Relaxed structures from a DFT study of C on As's site at the As core of the 90° Shockley partial in BAs (F-43m)

They can include metastable forms and reference structures, such as a clean host or a free molecule. Learned potentials proposed many of the starting structures, and made any amorphous part.

The defect in the dipole's cell (As287B288C, charge -2, net moment 1 μB), relaxed in r2SCAN:
576
Lattice="16.5858 -16.6472 0.0114 18.557 16.6472 -0.0169 0 0 13.5337" pbc="T T T"
As 17.328 -14.206 0.022
B 19.24 -13.494 0.023
As 13.283 -11.451 0.014
As 19.155 -11.422 0.016
B 15.235 -10.742 0.017
B 21.071 -10.699 0.012
As 9.282 -8.683 0.016
As 15.204 -8.658 0.014
As 21.046 -8.646 0.009
B 17.162 -7.965 0.014
As 17.184 -5.888 0.015
As 22.995 -5.91 0.005
B 24.934 -5.255 0.012
B 7.255 -5.171 0.009
B 13.265 -5.174 0.01
B 19.148 -5.201 0.013
As 7.188 -3.078 0.002
As 13.345 -3.086 0.012
As 19.236 -3.126 0.016
B 3.206 -2.429 0.023
B 15.361 -2.413 0.014
B 21.21 -2.449 0.006
As 15.577 -0.337 0.028
B 0.985 0.353 0.031
B 17.565 0.351 0.014
As 29.99 2.349 0.002
As 17.794 2.424 0.014
As 6.492 2.493 0.006
As 12.062 2.559 0.025
B 25.826 3.011 0.025
B 19.785 3.115 0.013
B 31.928 3.115 0.005
B 13.998 3.186 0.011
As 25.848 5.126 0.012
As 14.072 5.238 0.008
As 19.889 5.191 0.01
B 27.84 5.84 0.002
B 16.018 5.909 0.007
B 21.873 5.872 0.012
As 16.048 7.969 0.005
As 21.904 7.959 0.007
B 17.99 8.662 0.003
B 23.874 8.651 0.009
As 17.968 10.733 0
As 23.857 10.749 0.002
B 14.096 11.379 -0.001
B 19.907 11.432 0
As 19.826 13.509 -0.002
As 2.986 -0.337 0.064
B 6.742 0.397 0.077
As 27.215 -0.658 0.282
B 11.603 0.575 0.299
B 9.95 0.57 0.993
As 9.327 2.547 1.526
B 10.28 -5.124 1.649
As 10.304 -3.005 1.591
As 29.467 -0.567 1.559
B 7.363 5.974 1.644
As 14.404 -14.222 1.706
B 16.331 -13.504 1.711
As 16.237 -11.43 1.707
As 22.042 -11.393 1.693
B 12.255 -10.788 1.705
B 18.173 -10.73 1.707
As 12.237 -8.675 1.699
As 18.141 -8.657 1.704
As 23.935 -8.642 1.679
B 8.29 -7.967 1.708
B 14.212 -7.969 1.707
B 20.084 -7.957 1.702
B 25.875 -7.992 1.695
As 25.878 -5.964 1.702
As 14.232 -5.874 1.708
As 20.106 -5.892 1.703
As 8.29 -5.84 1.697
B 27.816 -5.329 1.736
B 16.217 -5.192 1.708
B 22.057 -5.212 1.697
As 27.811 -3.318 1.698
As 4.238 -3.104 1.716
As 16.303 -3.111 1.713
As 22.155 -3.146 1.69
B 29.703 -2.592 1.691
B 24.127 -2.49 1.689
B 6.195 -2.365 1.729
B 12.389 -2.351 1.685
B 18.296 -2.426 1.707
As 18.494 -0.352 1.702
As 24.271 -0.412 1.697
B 20.501 0.336 1.686
B 33.224 0.338 1.677
B 14.695 0.369 1.729
As 26.753 2.281 1.742
As 14.898 2.446 1.705
As 20.749 2.406 1.698
As 3.64 2.456 1.707
B 28.872 2.964 1.692
B 16.863 3.128 1.705
B 22.787 3.067 1.7
B 5.517 3.198 1.688
B 11.177 3.315 1.685
As 28.829 5.106 1.69
As 16.963 5.2 1.699
As 22.859 5.159 1.699
As 11.202 5.32 1.691
B 24.861 5.828 1.714
B 18.926 5.891 1.7
B 13.136 5.957 1.691
As 24.877 7.949 1.702
As 13.149 8 1.689
As 18.962 7.968 1.697
B 15.086 8.663 1.696
B 20.922 8.661 1.697
As 15.066 10.715 1.692
As 20.905 10.745 1.694
B 16.985 11.421 1.69
B 22.86 11.455 1.695
As 16.888 13.487 1.67
B 18.807 14.198 1.681
As 18.609 16.29 1.692
As 12.729 -0.279 1.77
B 26.245 0.237 1.845
B 3.962 0.376 1.768
As 6.031 -0.265 1.867
As 9.845 -0.234 3.029
B 8.348 3.283 3.249
B 9.404 -2.297 3.291
As 32.287 -0.384 3.347
B 30.265 0.295 3.313
As 8.331 5.305 3.314
As 17.33 -14.206 3.403
B 19.24 -13.491 3.406
As 13.282 -11.455 3.395
As 19.153 -11.424 3.398
B 15.236 -10.745 3.397
B 21.072 -10.716 3.392
As 9.28 -8.69 3.396
As 15.205 -8.661 3.396
As 21.043 -8.659 3.392
B 11.25 -7.957 3.386
B 17.164 -7.967 3.396
B 22.973 -7.972 3.378
As 17.188 -5.89 3.396
As 22.983 -5.93 3.39
As 11.258 -5.836 3.369
B 24.922 -5.297 3.391
B 13.254 -5.159 3.4
B 19.152 -5.198 3.395
B 7.306 -5.112 3.398
As 24.956 -3.271 3.399
As 30.634 -3.21 3.401
As 13.313 -3.062 3.409
As 19.249 -3.126 3.392
As 7.293 -2.974 3.393
B 26.869 -2.614 3.432
B 3.187 -2.434 3.397
B 15.346 -2.405 3.408
B 21.222 -2.442 3.388
As 21.393 -0.369 3.389
As 2.966 -0.341 3.413
As 15.556 -0.33 3.443
B 23.359 0.284 3.394
B 0.99 0.354 3.389
B 11.789 0.4 3.443
B 17.567 0.352 3.414
As 23.727 2.347 3.418
As 17.799 2.425 3.396
As 29.968 2.368 3.37
As 12.025 2.488 3.372
As 6.468 2.56 3.394
B 19.792 3.113 3.391
B 31.924 3.111 3.375
B 13.973 3.152 3.391
As 25.848 5.106 3.423
As 14.059 5.221 3.385
As 19.893 5.193 3.389
B 27.84 5.827 3.391
B 16.01 5.895 3.389
B 21.88 5.874 3.389
B 10.25 5.977 3.377
As 10.251 8.002 3.387
As 16.042 7.958 3.386
As 21.912 7.967 3.387
B 12.194 8.646 3.398
B 17.985 8.657 3.387
B 23.889 8.668 3.39
As 12.187 10.676 3.412
As 17.966 10.729 3.382
As 23.884 10.782 3.384
B 14.102 11.384 3.394
B 19.902 11.427 3.383
As 19.815 13.502 3.375
B 15.931 14.178 3.374
B 25.822 2.977 3.455
As 26.664 -0.614 3.659
B 6.923 0.564 3.695
B 8.568 0.56 4.403
As 9.188 2.526 4.927
As 10.291 -3.005 5.041
As 24.293 -0.52 5.036
B 7.371 5.96 5.031
As 14.393 -14.223 5.089
B 16.324 -13.509 5.094
As 16.233 -11.434 5.092
As 22.038 -11.386 5.092
B 12.279 -10.756 5.087
B 18.17 -10.734 5.091
As 12.252 -8.66 5.078
As 18.136 -8.662 5.089
As 23.938 -8.646 5.066
B 8.288 -7.974 5.089
B 14.221 -7.961 5.086
B 20.077 -7.967 5.084
B 25.875 -7.979 5.087
As 14.24 -5.873 5.085
As 20.096 -5.905 5.087
As 25.876 -5.948 5.096
As 8.288 -5.849 5.085
B 27.813 -5.303 5.116
B 16.223 -5.192 5.087
B 22.04 -5.229 5.083
B 10.273 -5.127 5.066
As 27.804 -3.275 5.138
As 22.115 -3.176 5.088
As 4.214 -3.122 5.085
As 16.316 -3.115 5.089
B 24.052 -2.542 5.088
B 29.666 -2.51 5.083
B 6.151 -2.369 5.082
B 18.31 -2.425 5.087
B 12.339 -2.345 5.122
As 18.501 -0.35 5.095
As 29.498 -0.417 5.051
B 20.48 0.34 5.082
B 33.229 0.34 5.051
B 3.841 0.371 5.121
B 14.578 0.377 5.148
As 26.984 2.315 5.143
As 14.882 2.449 5.093
As 20.734 2.411 5.087
As 3.635 2.461 5.089
B 16.858 3.124 5.086
B 22.755 3.087 5.088
B 28.95 3.069 5.089
B 5.52 3.216 5.091
B 11.127 3.183 5.06
As 11.174 5.243 5.064
As 16.96 5.198 5.083
As 22.849 5.17 5.086
As 28.877 5.159 5.08
B 24.849 5.838 5.095
B 13.119 5.908 5.082
B 18.925 5.887 5.081
As 13.144 7.957 5.087
As 18.96 7.964 5.079
As 24.873 7.952 5.084
B 15.083 8.641 5.079
B 20.92 8.655 5.079
As 15.07 10.695 5.076
As 20.9 10.738 5.075
B 16.989 11.417 5.075
B 22.852 11.442 5.074
As 16.917 13.489 5.069
B 18.83 14.199 5.072
As 18.632 16.291 5.064
As 5.795 -0.286 5.173
As 12.497 -0.255 5.243
B 27.545 0.279 5.255
As 8.674 -0.264 6.407
B 9.133 -2.327 6.665
B 23.403 0.287 6.737
B 30.414 0.294 6.722
B 8.345 3.261 6.661
As 8.322 5.289 6.718
As 17.327 -14.207 6.791
B 19.239 -13.495 6.791
As 13.285 -11.448 6.782
As 19.154 -11.423 6.784
B 15.237 -10.74 6.785
B 21.07 -10.701 6.779
As 9.28 -8.689 6.782
As 15.205 -8.657 6.781
As 21.044 -8.647 6.777
B 11.254 -7.968 6.768
B 17.163 -7.964 6.781
B 22.979 -7.96 6.762
As 11.271 -5.858 6.751
As 17.184 -5.887 6.782
As 22.993 -5.914 6.774
B 24.938 -5.262 6.794
B 7.254 -5.172 6.776
B 13.264 -5.175 6.776
B 19.148 -5.199 6.78
As 24.975 -3.216 6.803
As 30.635 -3.224 6.762
As 7.186 -3.078 6.769
As 13.345 -3.087 6.777
As 19.242 -3.126 6.786
B 3.204 -2.43 6.794
B 15.361 -2.413 6.778
B 21.217 -2.444 6.784
As 21.403 -0.371 6.766
As 32.353 -0.38 6.751
As 2.986 -0.338 6.834
As 15.575 -0.336 6.792
B 0.986 0.352 6.803
B 6.74 0.395 6.844
B 17.561 0.351 6.776
As 23.733 2.35 6.761
As 17.792 2.424 6.779
As 29.995 2.362 6.78
As 6.491 2.491 6.773
As 12.062 2.56 6.793
B 25.82 2.974 6.797
B 19.783 3.115 6.777
B 31.934 3.121 6.776
B 13.998 3.187 6.78
As 25.847 5.106 6.78
As 14.072 5.24 6.781
As 19.888 5.191 6.776
B 27.837 5.83 6.77
B 16.018 5.907 6.775
B 21.872 5.871 6.777
B 10.249 5.955 6.753
As 10.251 7.986 6.761
As 16.048 7.966 6.775
As 21.903 7.958 6.773
B 12.19 8.648 6.78
B 23.874 8.649 6.775
B 17.99 8.662 6.771
As 12.18 10.685 6.796
As 17.97 10.734 6.77
As 23.856 10.748 6.768
B 14.104 11.375 6.76
B 19.908 11.432 6.769
As 19.824 13.508 6.772
B 15.934 14.176 6.76
B 26.909 -2.601 6.886
As 27.15 -0.604 7.109
B 11.603 0.575 7.066
B 9.95 0.569 7.76
As 29.466 -0.559 8.308
As 9.327 2.547 8.294
As 23.935 -8.643 8.448
B 10.28 -5.125 8.416
As 10.304 -3.006 8.357
B 7.364 5.974 8.411
As 14.404 -14.221 8.478
B 16.331 -13.504 8.481
As 16.236 -11.431 8.475
As 22.042 -11.393 8.461
B 12.253 -10.79 8.473
B 18.173 -10.73 8.474
As 12.235 -8.676 8.466
As 18.14 -8.658 8.472
B 8.289 -7.968 8.474
B 14.211 -7.971 8.474
B 20.082 -7.959 8.47
B 25.878 -7.994 8.466
As 25.88 -5.968 8.479
As 14.231 -5.875 8.474
As 20.102 -5.894 8.471
As 8.289 -5.841 8.463
B 27.813 -5.31 8.518
B 16.214 -5.193 8.474
B 22.052 -5.216 8.47
As 22.145 -3.151 8.484
As 4.238 -3.104 8.485
As 16.299 -3.112 8.478
B 29.697 -2.585 8.458
B 24.114 -2.496 8.511
B 6.195 -2.365 8.496
B 12.389 -2.351 8.45
B 18.288 -2.426 8.473
As 18.469 -0.351 8.475
As 24.226 -0.415 8.461
As 12.729 -0.279 8.536
B 20.457 0.338 8.457
B 33.224 0.339 8.457
B 3.963 0.376 8.537
B 14.695 0.369 8.496
As 26.738 2.274 8.542
As 14.898 2.446 8.473
As 20.736 2.407 8.467
As 3.64 2.456 8.475
B 28.869 2.962 8.472
B 16.862 3.128 8.472
B 22.774 3.073 8.467
B 5.517 3.198 8.456
B 11.177 3.315 8.453
As 28.826 5.104 8.461
As 16.962 5.2 8.467
As 22.854 5.162 8.468
As 11.203 5.32 8.463
B 24.858 5.824 8.479
B 18.926 5.891 8.466
B 13.137 5.956 8.472
As 24.876 7.947 8.466
As 13.149 8 8.484
As 18.962 7.968 8.464
B 15.086 8.663 8.465
B 20.922 8.661 8.463
As 15.066 10.715 8.465
As 20.905 10.745 8.462
B 16.985 11.42 8.461
B 22.86 11.455 8.462
As 16.887 13.487 8.468
B 18.807 14.198 8.466
As 18.609 16.289 8.468
As 27.801 -3.288 8.619
As 6.032 -0.264 8.636
B 26.192 0.228 8.695
As 9.846 -0.234 9.796
B 8.35 3.286 10.017
B 22.973 -7.974 10.147
As 11.257 -5.835 10.136
B 9.405 -2.297 10.058
As 32.263 -0.388 10.118
B 23.31 0.291 10.13
B 30.228 0.277 10.088
As 29.962 2.359 10.147
As 12.025 2.488 10.141
B 31.919 3.107 10.145
As 8.333 5.31 10.082
B 10.252 5.984 10.146
As 23.884 10.782 10.15
As 19.818 13.502 10.149
As 17.331 -14.205 10.172
B 19.241 -13.49 10.174
As 13.278 -11.457 10.163
As 19.153 -11.424 10.166
B 15.233 -10.747 10.165
B 21.073 -10.716 10.16
As 9.279 -8.688 10.163
As 15.203 -8.663 10.163
As 21.043 -8.661 10.159
B 11.249 -7.956 10.153
B 17.162 -7.969 10.163
As 17.183 -5.892 10.163
As 22.98 -5.937 10.157
B 24.916 -5.314 10.167
B 13.253 -5.159 10.166
B 19.145 -5.202 10.162
B 7.307 -5.112 10.164
As 24.999 -3.304 10.209
As 30.563 -3.213 10.204
As 13.311 -3.062 10.176
As 19.231 -3.13 10.161
As 7.294 -2.973 10.159
B 3.189 -2.434 10.168
B 15.343 -2.406 10.175
B 21.195 -2.448 10.161
As 21.352 -0.372 10.15
As 2.967 -0.34 10.183
As 15.55 -0.331 10.214
B 0.991 0.354 10.16
B 11.79 0.4 10.211
B 17.555 0.353 10.187
As 17.794 2.426 10.166
As 23.713 2.353 10.185
As 6.47 2.562 10.162
B 25.813 2.998 10.234
B 13.974 3.149 10.161
B 19.787 3.116 10.16
As 25.841 5.118 10.193
As 14.06 5.217 10.158
As 19.891 5.195 10.158
B 27.838 5.832 10.159
B 16.01 5.895 10.158
B 21.878 5.878 10.157
As 10.255 8.011 10.16
As 16.043 7.96 10.155
As 21.912 7.97 10.154
B 12.182 8.688 10.186
B 17.986 8.656 10.155
B 23.889 8.669 10.155
As 12.164 10.741 10.22
As 17.965 10.728 10.152
B 14.093 11.389 10.153
B 19.902 11.427 10.151
B 15.883 14.177 10.166
B 26.977 -2.718 10.547
B 6.925 0.566 10.462
As 26.551 -0.664 10.584
B 8.569 0.561 11.17
As 24.246 -0.578 11.708
As 9.188 2.528 11.694
As 12.252 -8.658 11.845
As 23.954 -8.623 11.834
B 22.033 -5.241 11.847
B 10.274 -5.126 11.834
As 22.091 -3.193 11.85
As 10.291 -3.005 11.808
B 24.026 -2.591 11.845
B 6.154 -2.368 11.849
As 29.427 -0.472 11.808
B 33.215 0.339 11.815
B 11.127 3.185 11.827
As 11.175 5.245 11.831
As 28.878 5.166 11.847
B 13.118 5.914 11.847
B 18.926 5.888 11.85
B 7.379 5.976 11.798
As 18.961 7.964 11.846
B 15.08 8.647 11.845
B 20.92 8.655 11.846
As 15.061 10.701 11.843
As 20.901 10.738 11.842
B 16.982 11.418 11.841
B 22.853 11.442 11.841
As 16.902 13.49 11.836
B 18.821 14.199 11.838
As 18.623 16.291 11.829
As 14.391 -14.225 11.855
B 16.323 -13.51 11.861
As 16.231 -11.436 11.858
As 22.044 -11.377 11.859
B 12.278 -10.753 11.854
B 18.168 -10.735 11.858
As 18.134 -8.664 11.856
B 8.288 -7.971 11.856
B 14.221 -7.961 11.853
B 20.075 -7.97 11.851
B 25.899 -7.937 11.855
As 14.24 -5.873 11.852
As 20.09 -5.91 11.853
As 25.918 -5.887 11.864
As 8.289 -5.847 11.852
B 16.221 -5.193 11.855
B 27.804 -4.964 11.889
C 27.795 -3.271 11.912
As 4.218 -3.122 11.851
As 16.31 -3.115 11.857
B 29.337 -2.647 11.858
B 18.3 -2.425 11.856
B 12.339 -2.345 11.89
As 18.496 -0.351 11.866
As 5.797 -0.284 11.94
B 20.477 0.343 11.851
B 3.845 0.373 11.887
B 14.576 0.375 11.918
As 26.977 2.347 11.915
As 14.882 2.445 11.862
As 20.732 2.414 11.856
As 3.639 2.465 11.855
B 16.857 3.124 11.855
B 22.752 3.091 11.855
B 28.948 3.08 11.856
B 5.524 3.222 11.858
As 16.96 5.199 11.851
As 22.847 5.175 11.853
B 24.846 5.851 11.863
As 13.14 7.967 11.852
As 24.871 7.959 11.851
As 12.496 -0.255 12.012
B 27.518 0.326 12.048
As 8.675 -0.263 13.174
B 27.055 -2.716 13.34
B 9.134 -2.327 13.432
B 8.346 3.265 13.428
B 11.255 -7.965 13.535
B 22.981 -7.956 13.528
As 11.272 -5.856 13.518
As 25.036 -3.214 13.521
As 30.568 -3.229 13.493
As 21.44 -0.379 13.508
As 32.332 -0.383 13.508
B 23.489 0.293 13.483
B 30.383 0.266 13.47
As 23.756 2.363 13.516
As 8.324 5.294 13.484
B 10.25 5.963 13.518
As 10.253 7.997 13.523
B 12.179 8.684 13.522
As 12.16 10.74 13.519
B 15.888 14.175 13.5
